{"formula": "InGaAl2Sb2As2", "sg": "Cm", "xc": "hybrid DFT (HSE06)", "shortest distance from Sb to its first shell of neighbours [Å]": 2.629, "longest distance from Sb to its first shell of neighbours [Å]": 2.801}
{"formula": "AgSbS", "sg": "C2/m", "xc": "DFT (r2SCAN)", "shortest distance from Sb to its first shell of neighbours [Å]": 2.501, "longest distance from Sb to its first shell of neighbours [Å]": 2.501}
{"formula": "InSb", "sg": "Cmcm", "xc": "DFT (r2SCAN)", "remark": "doubtful: the k-mesh, or the interpolation on it, may be too coarse", "shortest distance from Sb to its first shell of neighbours [Å]": 2.850}